According to r2SCAN on r2SCAN+rVV10 geometries, a surface Hf atom (bonded to 6 O, and to N of the adsorbate; 1.8 Å below the adsorbate-free surface's top heavy atom; one of 2 alike) beside the adsorbed product of the step O-Hf(NMe2)3* + O3 → O-Hf(NMe2)2(NMeCH2-OOOH)* (earlier: Hf(NMe2)4 binds at O-H and loses NMe2 as HNMe2) on hydroxylated m-HfO2(-111) with terminal and bridging OH coverages of 2.3 and 2.3 nm⁻² (at a coverage of 0.76/nm²) (remark: the product may have lower forms) has a ground-state q_Bader(Hf) of 2.65 e and a q_Bader(Hf) with the core hole (hole charge included) of 2.77 e.